hexagonal ReRh3 [P6_3/mmc, #194]
functional: r²SCAN
density of states within about 0.2 eV of the Fermi level: 1.079 states/eV per atom

tetragonal Ba2Au [I4/mmm, #139]
functional: rev-vdW-DF2
volume: 41.1 Å³/atom

Pt2Pd2Mg [Immm]
functional: r²SCAN
density of states within about 0.4 eV of the Fermi level: 0.881 states/eV per atom

orthorhombic Sc2Se2Te [Immm, #71], under biaxial strain of +0.5% in the (100) plane
functional: AM05
energy relative to the unstrained cell: 0.419 meV/atom
mean in-plane stress, positive in tension: 0.506 GPa

Ag3In2GaO6 [C2/m]
functional: LAK
remark: doubtful: it includes the strain energy of another functional's geometry
energy of formation: -1.45 eV/atom

monoclinic HfTi3C2 [Pm, #6]
functional: GGA-PBEsol
phonon-limited resistivity at 300 K: 29.9 μΩ cm

tetragonal AlBN2 [P-4m2, #115], P = 10 GPa
functional: GGA-PBEsol
volume: 7.8 Å³/atom

monoclinic Cd2Hg2SeS2Te [Pm, #6], +2% uniaxial deformation along [010]
functional: r²SCAN
remark: without LO-TO splitting
top optical phonon: 256 cm-1